Co3ZnGa3 in Pnma
functional: r2SCAN
density: 8.34 g/cm³
energy above competing phases: 15 meV/atom
cohesive energy: 3.61 eV/atom
states at Fermi level: 0.27 per eV per atom

W2CuSn in P2_1/m
functional: r2SCAN
density: 12.92 g/cm³
energy above competing phases: 89 meV/atom
cohesive energy: 5.68 eV/atom
states at Fermi level: 0.36 per eV per atom

Cr2SnSe5 in C2/m
functional: r2SCAN+rVV10
density: 5.65 g/cm³
energy above competing phases: 23 meV/atom
cohesive energy: 3.72 eV/atom
states at Fermi level: 0.04 per eV per atom

ZrWSe4 in Pmmn
functional: r2SCAN+rVV10
density: 7.16 g/cm³
energy above competing phases: 193 meV/atom
cohesive energy: 5.10 eV/atom
states at Fermi level: 0.39 per eV per atom

YRhGaSb3 in C2/m
functional: r2SCAN+rVV10
density: 7.49 g/cm³
energy above competing phases: 235 meV/atom
cohesive energy: 4.14 eV/atom
states at Fermi level: 0.44 per eV per atom

Sn3Te2S10 in C2/m
functional: r2SCAN+rVV10
density: 4.33 g/cm³
energy above competing phases: 41 meV/atom
cohesive energy: 3.35 eV/atom

TcNi2B2 in C2/m
functional: r2SCAN
density: 8.53 g/cm³
energy above competing phases: 23 meV/atom
cohesive energy: 5.91 eV/atom
states at Fermi level: 0.46 per eV per atom

La in P42/mnm, no spin
functional: r2SCAN
density: 6.09 g/cm³
cohesive energy: 3.91 eV/atom
states at Fermi level: 1.305 per eV per atom
observed: La (P63/mmc): cohesive energy = 102 kcal/mol (300 K, heat of atomization); La (hexagonal, P63/mmc): density = 6.145 g/cm³ (293 K)

Ta6GeBi in P4/nmm
functional: r2SCAN
density: 14.59 g/cm³
energy above competing phases: 88 meV/atom
cohesive energy: 6.82 eV/atom
states at Fermi level: 0.73 per eV per atom

Cu2HfO4 in P-1
functional: r2SCAN
density: 8.01 g/cm³
energy above competing phases: 90 meV/atom
cohesive energy: 5.62 eV/atom

MgMn2MoO6 in R-3m
functional: r2SCAN+U
density: 4.93 g/cm³
energy above competing phases: 124 meV/atom

TlRuO3 in R-3
functional: r2SCAN
density: 7.00 g/cm³
energy above competing phases: -6 meV/atom
cohesive energy: 4.43 eV/atom

Ti6Mo2Ge in R-3
functional: r2SCAN
density: 6.25 g/cm³
energy above competing phases: 122 meV/atom
cohesive energy: 4.96 eV/atom
states at Fermi level: 1.11 per eV per atom

Cu4OI2 in C2
functional: r2SCAN+rVV10
density: 6.04 g/cm³
energy above competing phases: 42 meV/atom
cohesive energy: 3.48 eV/atom

Ca3Ti2VN6 in P-1
functional: r2SCAN
density: 3.71 g/cm³
energy above competing phases: 46 meV/atom
cohesive energy: 5.62 eV/atom

Mn3Se2S in P-3m1
functional: r2SCAN+rVV10
density: 5.24 g/cm³
energy above competing phases: 30 meV/atom
cohesive energy: 4.10 eV/atom

Ho4Ga2AlSi2 in C2/m
functional: r2SCAN
density: 7.65 g/cm³
energy above competing phases: 29 meV/atom
states at Fermi level: 0.61 per eV per atom

CoIr2S5 in C2/c
functional: r2SCAN+rVV10
density: 7.88 g/cm³
energy above competing phases: 73 meV/atom
cohesive energy: 4.91 eV/atom
states at Fermi level: 0.10 per eV per atom

Hf2MoO7 in P2_1/m
functional: r2SCAN+rVV10
density: 6.11 g/cm³
energy above competing phases: 128 meV/atom
cohesive energy: 6.96 eV/atom

AgPdNbO4 in I4/mmm
functional: r2SCAN
density: 6.24 g/cm³
energy above competing phases: 349 meV/atom
cohesive energy: 4.85 eV/atom
states at Fermi level: 0.28 per eV per atom

CuGaO in C2/m
functional: r2SCAN
density: 6.99 g/cm³
energy above competing phases: 203 meV/atom
cohesive energy: 4.19 eV/atom
states at Fermi level: 0.16 per eV per atom

Co3Ni4 in I4/mmm
functional: r2SCAN
density: 9.21 g/cm³
energy above competing phases: 9 meV/atom
cohesive energy: 4.70 eV/atom
states at Fermi level: 0.69 per eV per atom

Cs2Sn2Se3 in P2_13
functional: rev-vdW-DF2
density: 4.80 g/cm³

Bi2S3 in P2_1/m
functional: r2SCAN+rVV10
density: 6.26 g/cm³
cohesive energy: 3.29 eV/atom
observed: Bi2S3 (Pnma): cohesive energy = 1393.7 kJ/mol (298.15 K, enthalpy of atomisation at 298 K); Bi2S3 (orthorhombic, Pnma): density = 6.78 g/cm³ (298 K)

YScMnNiIr in Pmn2_1
functional: r2SCAN
density: 8.02 g/cm³
energy above competing phases: 30 meV/atom
cohesive energy: 5.23 eV/atom
states at Fermi level: 0.48 per eV per atom

ZrMo2O7 in Pnna
functional: r2SCAN+rVV10
density: 5.54 g/cm³
energy above competing phases: 73 meV/atom
cohesive energy: 6.35 eV/atom
states at Fermi level: 0.23 per eV per atom

Ti2CrMn2C2 in I4/mmm
functional: PBEsol
density: 6.22 g/cm³
energy above competing phases: 70 meV/atom
states at Fermi level: 0.43 per eV per atom

Fe2Ni2PdAs4 in Cm
functional: r2SCAN+rVV10
density: 7.83 g/cm³
energy above competing phases: 50 meV/atom
cohesive energy: 4.25 eV/atom
states at Fermi level: 0.43 per eV per atom

CaNiAu5As3 in I4mm
functional: r2SCAN
density: 11.14 g/cm³
energy above competing phases: 181 meV/atom
cohesive energy: 3.45 eV/atom
states at Fermi level: 0.40 per eV per atom

Fr3OI in Pm-3m
functional: r2SCAN
density: 6.20 g/cm³
energy above competing phases: 96 meV/atom

GaGe3N5 in Pm
functional: r2SCAN
density: 5.47 g/cm³
energy above competing phases: 39 meV/atom

Bi2O(SO2)S in Cmme
functional: r2SCAN+rVV10
density: 7.31 g/cm³
energy above competing phases: 316 meV/atom
cohesive energy: 3.67 eV/atom
states at Fermi level: 0.07 per eV per atom